Simulation summary

Q: What does r²SCAN+rVV10 give for Im-3m V(110) on P21/c Ba2TiO4(10-1) (remark: this method failed a lab check: work of separation)?
A: The work of separation W_sep is 1.82 J m⁻².